DFT results

## B4Sc (space group P4/mbm)
r²SCAN results
heat of formation: -0.54 eV per atom

## (11-20) C2Ga2MnMo3 surface (space group P3m1), t_film = 7.5 Å
r²SCAN results
specific surface energy: 2.15 J m-2

## BrClCo2Te2 (space group Pmm2), neutral tellurium-on-cobalt antisite defect (Te_{Co}) (next to 2 Br and 4 Te), 24-atom supercell, elemental reference states
BEEF-vdW results
remark: doubtful: it includes the strain energy of another functional's geometry
E_form: 1.94 eV

## AuNa2Sn3 (space group P6_3/mmc), neutral tin-on-gold antisite defect (Sn_{Au}), 24-atom supercell, elemental reference states
r²SCAN results
E_form: 1.41 eV

## BiCa2Sb (space group R3m)
r²SCAN results
lattice constant a: 4.932 Å
c lattice constant: 19.39 Å

## B3Nb2V2 (space group C2/m)
optB88-vdW results
theoretical energy band gap: 0.00 eV

## MgS2Se2Zn3 (space group R3m), neutral zinc self-interstitial (Zn_{i}), calculated in a cell of 32 atoms
r²SCAN results
maximum displacement of a host atom from its unrelaxed position: 0.321 Å

## Hf4FeGa (space group P4/mcc)
r²SCAN results
near-Fermi-level density of states (DOS, window half-width ≈ 0.4 eV): 0.944 states/eV per atom

## CoPdSi2Zr (space group F222)
r²SCAN results
compression modulus: 185 GPa

## Ag3Au2In2 (space group C2/m)
PET-MAD-S 1.6 (machine-learned potential) results
remark: without LO-TO splitting
ω_max(Γ): 149 cm^-1

## Hf2Se8SnZr (space group P3m1), antimony at the selenium position (Sb_{Se}) (site 2 of 8), 1 of 24 replaced
HSE06+D3(BJ) results
theoretical electronic gap between occupied and empty levels: 0.000 eV

## (010) CrO4W surface (space group Cmmm), t_film = 10.0 Å
r²SCAN results
remark: not the ground state
near-Fermi-level density of states (DOS, window half-width ≈ 0.2 eV): 0.318 states/eV per atom
spin polarisation in the vicinity of the Fermi level: 44.26 %
largest atomic spin magnetic moment: 2.655 Bohr magnetons